Computed values

Formula; Symmetry; Case; Functional; E_vac − EF [eV]
GaMnNi2; I4/mmm; (100)-oriented surface, 5.6 Å slab; vdW-DF-C09; 4.32